compound & space group & case & method & result \\
\hline
wurtzite ZnSe & P63mc & (10-10) surface, 3.4 Å film & PBEsol & average distance from each atom to its closest neighbor 2.367 angstrom; separation of the film's two opposite outermost atomic planes 1.684 angstrom; minimum nearest-neighbour distance 2.367 angstrom \\
BiSbSeTe2 & No. 160 & - & PBEsol+D3(BJ) & bulk modulus B 56 GPa \\